First-principles data

Compound; Symmetry; System; Method; Result
Co₂NiAl₃; P4/mmm, no. 123; -; AM05+SOC; density of states within about 0.2 eV of the Fermi energy 0.600 states/eV per atom
IrPtNi2Ge2; P4mm; -; HSE06; density of states within about 0.2 eV of the Fermi energy 0.330 states/eV per atom
VWPt₂; Cmmm, no. 65; -; HISS+SOC; "density of states within about 0.2 eV of the Fermi energy 0.422 states/eV per atom; average band velocity magnitude at E_F 5.063 10⁵ m/s"
MnNi5; Cmmm; on the lattice of TaNi5; HISS; "density of states within about 0.2 eV of the Fermi energy 0.278 states/eV per atom; electron spin polarization in an energy window around E_F -26.56 %; maximum spin magnetic moment on a single atom 4.111 μB"
MoRh; P-6m2; -; PBEsol; "density of states within about 0.2 eV of the Fermi energy 0.926 states/eV per atom; average band velocity magnitude at E_F 4.926 10⁵ m/s; polycrystalline shear modulus in the Voigt-Reuss-Hill approximation 123.7 GPa; VRH Young's modulus 325.1 GPa; C11 428.2 GPa; C12 246.5 GPa"
TaTi₂Ru; P4/mmm, no. 123; at the lattice parameters of ZrTi₂Ru; r2SCAN; "density of states within about 0.2 eV of the Fermi energy 0.889 states/eV per atom; average band velocity magnitude at E_F 3.466 10⁵ m/s; unscreened plasma energy averaged over polarisation directions 4.437 eV; free-carrier plasma energy in the ab plane 4.912 eV; intraband plasma frequency ω_p (E ∥ c) 3.287 eV; mean ρ_0 × λ over crystal directions 10.40 10⁻¹⁶ Ω m²"
BaAg2; P6/mmm; -; r2SCAN; "density of states within about 0.2 eV of the Fermi energy 0.371 states/eV per atom; average band velocity magnitude at E_F 6.382 10⁵ m/s"
Zr3SSeTe4; P3m1; +2% biaxial strain in the (0001) plane; HSE06; density of states within about 0.2 eV of the Fermi energy 0.071 states/eV per atom
TaNb₃CN; Imm2, no. 44; -; r2SCAN+SOC; density of states within about 0.2 eV of the Fermi energy 0.727 states/eV per atom
Ru₅Al₂; R-3m, no. 166; -; HSE06; "density of states within about 0.2 eV of the Fermi energy 0.529 states/eV per atom; electron spin polarization in an energy window around E_F 60.08 %; maximum spin magnetic moment on a single atom 1.896 μB"
Sr₂RhZn; Amm2, no. 38; -; LDA; "density of states within about 0.2 eV of the Fermi energy 0.536 states/eV per atom; average band velocity magnitude at E_F 4.111 10⁵ m/s"
Ti2S; P63/mmc; -; optB88-vdW; density of states within about 0.2 eV of the Fermi energy 0.723 states/eV per atom
Zr₂WS₆; C2/m, no. 12; -; r2SCAN+rVV10; density of states within about 0.2 eV of the Fermi energy 0.542 states/eV per atom
SrCa2LaRu; P4/mmm; -; r2SCAN; "density of states within about 0.2 eV of the Fermi energy 0.842 states/eV per atom; unscreened plasma energy averaged over polarisation directions 2.772 eV; free-carrier plasma energy in the ab plane 2.635 eV; intraband plasma frequency ω_p (E ∥ c) 3.029 eV; mean ρ_0 × λ over crystal directions 24.56 10⁻¹⁶ Ω m²; resistivity–mean free path product in the basal plane 24.89 10⁻¹⁶ Ω m²"
BaAuIn₂Si; I4mm, no. 107; -; MS-PBEl; density of states within about 0.2 eV of the Fermi energy 0.334 states/eV per atom
TiRu₅; Cmmm, no. 65; -; HSE06; density of states within about 0.2 eV of the Fermi energy 0.641 states/eV per atom